Simulation summary

compound & symmetry & method & result \\
\hline
V$_{2}$La$_{2}$C$_{3}$ & C2/m & r2SCAN & √⟨v_F²⟩ 2.28 10⁵ m/s \\
TaSn$_{2}$S$_{2}$ & R$\bar{3}$m & r2SCAN & √⟨v_F²⟩ 7.54 10⁵ m/s; in-plane ⟨ω$_{p}$⟩ (r2SCAN) 6.15 eV \\
AuAgMn$_{3}$ & P4/nmm & r2SCAN & √⟨v_F²⟩ 5.83 10⁵ m/s \\
Bi$_{2}$Pd$_{2}$Ba & P4/nmm & r2SCAN & √⟨v_F²⟩ 4.93 10⁵ m/s; middle plasma frequency divided by the lowest 2.6 \\
ZrCu2P2 & P-3m1 & r2SCAN & √⟨v_F²⟩ 6.35 10⁵ m/s \\
BePd$_{2}$ & I4/mmm & r2SCAN & √⟨v_F²⟩ 9.08 10⁵ m/s \\
CaLiGe & Pnma & r2SCAN & √⟨v_F²⟩ 3.45 10⁵ m/s; ω$_{p}$,max/ω$_{p}$,min 1.82 \\
Lu$_{3}$LiO$_{4}$ & Pm$\bar{3}$m & r2SCAN & √⟨v_F²⟩ 9.75 10⁵ m/s \\
Ta$_{2}$Te$_{3}$ & C2/m & r2SCAN & √⟨v_F²⟩ 2.61 10⁵ m/s; ħω_p,max − ħω_p,min (r²SCAN) 0.69 eV \\
Al$_{3}$Ni$_{5}$ & Cmmm & r2SCAN & √⟨v_F²⟩ 3.90 10⁵ m/s \\
A15 Zr3Au & Pm-3n & r2SCAN & √⟨v_F²⟩ 3.38 10⁵ m/s \\
Hf$_{5}$Si$_{3}$ & P6$_{3}$/mcm & r2SCAN & √⟨v_F²⟩ 4.25 10⁵ m/s \\
AlMoB$_{4}$ & P6/mmm & r2SCAN & √⟨v_F²⟩ 5.41 10⁵ m/s \\
GaMnFe$_{2}$ & P4/mmm & r2SCAN & √⟨v_F²⟩ 3.13 10⁵ m/s \\
PbTlPd$_{3}$S$_{2}$ & R$\bar{3}$m & r2SCAN & √⟨v_F²⟩ 3.42 10⁵ m/s; middle plasma frequency divided by the lowest 1.1 \\
GaZr$_{3}$ & Pm$\bar{3}$m & r2SCAN & √⟨v_F²⟩ 4.59 10⁵ m/s \\
Heusler MnRu$_{2}$Ge & - & r2SCAN & √⟨v_F²⟩ 3.71 10⁵ m/s \\
AlW$_{2}$Sc$_{2}$C$_{2}$N & R$\bar{3}$m & r2SCAN & √⟨v_F²⟩ 1.53 10⁵ m/s \\
CoFeY & Imma & r2SCAN & √⟨v_F²⟩ 3.74 10⁵ m/s; ω_p²(majority spin) − ω_p²(minority spin) 2.2 eV² \\
CsTi2Cu2As4 & C222 & r2SCAN & √⟨v_F²⟩ 1.92 10⁵ m/s; middle plasma frequency divided by the lowest 4.7 \\
ordered Ta$_{0.5}$Nb$_{0.5}$B$_{2}$ & P6/mmm & r2SCAN & √⟨v_F²⟩ 9.24 10⁵ m/s \\
Nb$_{3}$AsSe$_{3}$ & P6$_{3}$/m & r2SCAN & √⟨v_F²⟩ 2.24 10⁵ m/s; ω$_{p}$,max/ω$_{p}$,min 1.80 \\
Fe2P-type Mn$_{2}$P & - & r2SCAN & √⟨v_F²⟩ 2.55 10⁵ m/s \\
Ni$_{2}$BaGe$_{2}$ & I4/mmm & r2SCAN & √⟨v_F²⟩ 5.63 10⁵ m/s; middle plasma frequency divided by the lowest 1.6 \\
Pt$_{3}$RuCsP$_{2}$ & I4/mmm & r2SCAN & √⟨v_F²⟩ 3.61 10⁵ m/s; middle plasma frequency divided by the lowest 5.9 \\
GaRu$_{2}$Pa & Fm$\bar{3}$m & r2SCAN & √⟨v_F²⟩ 2.76 10⁵ m/s \\
PaCaP$_{2}$ & Fd$\bar{3}$m & r2SCAN & √⟨v_F²⟩ 2.43 10⁵ m/s \\
monoclinic FeGe & - & r2SCAN & √⟨v_F²⟩ 4.96 10⁵ m/s; ω_p²(majority spin) − ω_p²(minority spin) 8.1 eV² \\
D022 Al$_{3}$Ti & - & r2SCAN & √⟨v_F²⟩ 5.45 10⁵ m/s; middle plasma frequency divided by the lowest 1.1 \\
MnRhAs & P-62m & r2SCAN & √⟨v_F²⟩ 2.45 10⁵ m/s; ω_p²(majority spin) − ω_p²(minority spin) 0.0 eV² \\
LiCaGe2 & Pnma & r2SCAN & √⟨v_F²⟩ 4.39 10⁵ m/s; ω$_{p}$,max/ω$_{p}$,min 1.83 \\
ScMoC2 & P63/mmc & r2SCAN & √⟨v_F²⟩ 3.30 10⁵ m/s \\